Calculated properties

HISS predicts that the point defect V_Si[0] (site 3 of 3) in monoclinic Ti4Si3Ge in P2/m, no. 10 (32 atoms per supercell) has a mean density of states in a window of roughly ±0.4 eV centred on EF of 0.401 states/eV per atom.
r²SCAN+SOC predicts that tetragonal Ru2LaGeP in I4mm, no. 107 has a mean density of states in a window of roughly ±0.4 eV centred on EF of 0.396 states/eV per atom.
HSE06 gives the point defect Ar_i[0] in tetragonal Ga2GeBi in I-42d, no. 122 (32 atoms per supercell) a mean density of states in a window of roughly ±0.4 eV centred on EF of 0.277 states/eV per atom.
PBEsol predicts that a neutral Al vacancy (site 1 of 4) in Ti3Al7 in P-1 (30-atom cell) has a mean density of states in a window of roughly ±0.4 eV centred on EF of 0.489 states/eV per atom.
PBEsol gives the point defect V_Hf[0] (6-fold site) in orthorhombic GaCo3Hf3 in Cmcm, no. 63 (42 atoms per supercell) a mean density of states in a window of roughly ±0.4 eV centred on EF of 0.829 states/eV per atom.
HSE06 predicts that rhombohedral AuPdPt2Ba6 in R3, no. 146 has a mean density of states in a window of roughly ±0.4 eV centred on EF of 0.529 states/eV per atom.
rev-vdW-DF2 predicts that triclinic Zn3Au2Cu16Pt3 in P1, no. 1 (near configuration) has a mean density of states in a window of roughly ±0.4 eV centred on EF of 0.350 states/eV per atom.
PBEsol gives the point defect V_Si[0] in hexagonal Zr3C2Si in P63/mmc, no. 194 (36 atoms per supercell) a mean density of states in a window of roughly ±0.4 eV centred on EF of 0.316 states/eV per atom.